Simulation summary

Q: What does SCAN give for rock-salt HfN (space group Fm-3m)?
A: The ΔE<sub>f</sub> is -2.0 eV/atom.
When HfN (Fm-3m) is measured, the formation enthalpy is -374 kJ/mol (298 K).

Task: estimate the DFT-PBEsol result for hexagonal Sr<sub>3</sub>Pb<sub>3</sub>N<sub>2</sub>Bi<sub>2</sub> (space group P-6m2) (1 + 1 superlattice).
Answer: ΔE<sub>f</sub> -0.4 eV/atom